Simulation summary

| formula | symmetry | theory | remark | calculated band gap [eV] |
|---|---|---|---|---|
| Cd3ZnSTe3 | No. 38 | PBEsol+U | doubtful: the gap is so narrow that the bands may be crossed or inverted | 0.06 |
| In3SbAs2 | No. 119 | r2SCAN | - | 0.00 |